{"compound": "C15 NpNi₂", "method": "SOGGA11", "remark": "doubtful: the cell isn't fully relaxed", "mean density of states in a window of roughly ±0.2 eV centred on EF [states/eV per atom]": 2.093, "spin polarization around the Fermi energy [%]": 51.72, "largest single-site spin moment (m_max) [μB]": 2.998}